Task: estimate the r2SCAN+rVV10 result for polar orthorhombic Hf0.5Zr0.5O2 (space group 29) with cation-site Ca at 3.12% and compensating O vacancies on 1.56% of the O sublattice (coherently strained (001) film, -3% biaxial, disorder represented by one Zr16Hf15CaO63 quasirandom cell, single ferroelectric domain, 1-axis long, 3-axis parallel to the fluorite-referenced polarization) (remark: not checked against measurements; functionals disagree widely).
Answer: d33,eff of a clamped film along the film normal -1.17 pm/V

Q: What does HSE06 give for an interfacial Si dangling bond with two Si and one O neighbours at SiO2 on Si0.75Ge0.25(001) coherently strained to Si (0.7 Å into the Si0.75Ge0.25 from interface 2, total charge +1, reaction: Si-H + H in a bond of the channel → bare Si + H2) (remark: one path at one site in one model; the H2 is bound to the site; this method missed its lab check)?
A: The E_TS − E_IS is 1.10 eV, the E_TS − E_FS is 0.73 eV and the reaction energy is 0.37 eV.

Q: What does r2SCAN give for an O atom (bonded to 4 Zn; 3.18 Å from the defect) at an O vacancy holding one H (charge +1; as H on metal; the missing O was bonded to 1 In and 3 Zn; nearest metals Zn at 1.9 Å, Zn at 1.9 Å, Zn at 2.5 Å, In at 2.7 Å and In at 3.3 Å) in amorphous In-Zn oxide (In:Zn = 1:3) (remark: such values missed their lab check; a learned potential made the glass; the structure isn't a minimum in HSE06)?
A: The ¹⁷O C_Q is 2.63 MHz and the electric-field-gradient (EFG) asymmetry η is 0.53.

Task: estimate the RPBE//r2SCAN+rVV10 result for the etch step *RuCl2 + *Cl → RuCl3(g) (the Ru is an adatom, and takes Cl from the terrace) on Ru(0001) with 1.0 Cl/nm² on the terrace (surface area of 1.01 nm² per cell) (remark: not checked against measurements; its electronic state is in doubt; the products lie above the transition state; the saddle covers only part of the step; the saddle may be that of another motion).
Answer: activation barrier 0.70 eV

Task: estimate the r2SCAN+rVV10 result for an unsupported w-ZnO(11-20) film (P6_3mc, 14 cation layers) (bare surfaces) (remark: not checked against measurements).
Answer: mean surface M–(μ_3-O) bond distance 1.89 Å and average Bader charge of surface O_3c -1.21 e

Task: estimate the LDA result for monoclinic ZrO2, space group P21/c, doped with lithium (6.25% of cation sites) and containing 4.69% compensating oxygen vacancies (zero stress, one Zr30Li2O61 special quasirandom structure (SQS)) (remark: not checked against measurements).
Answer: average ion-clamped dielectric constant ε_∞ 5.06

Task: estimate the PBEsol ΔSCF on r2SCAN+rVV10 geometries result for a C atom (in CH3; bonded to 3 H, and to Al of the surface; one of 2 alike) of reacted GaMe3 (split into CH3Ga (on O) and 2 × CH3 (on Al)) on clean α-Al2O3(0001) slab (adsorption density 0.73 nm⁻²) (remark: not checked against measurements; other products may be lower).
Answer: C 1s XPS chemical shift vs. gas-phase Ga(CH3)3 (C bonded to 3 H and Ga) -1.71 eV

Q: What does CCSD(T)//ωB97X-D3(BJ) give for the reaction MoO2ClBr(g) + e⁻ → MoO2Br⁻(g) + Cl(g) (remark: not checked against measurements; some of this molecule's thresholds have a large triples correction; a ground state's spin is unsure)?
A: The E_th (thermochemical, 0 K) is 1.70 eV.